Computed values

[TASK] silicon monovacancy near the interface of HfO2 with the (001) face of silicon, 1.7 Å into the Si from interface 1, the upper (001) face of Si against HfO2, at a site bonded to 4 Si (remark: one site in one model; a metastable level in HSE06; the defect moves or rebonds away from this site; includes a wider rearrangement of the stack; the carrier is trapped on other atoms nearby; the same calculation in HSE06 missed its lab check): (-1/-2) charge transition level above the Si VBM = 0.80 eV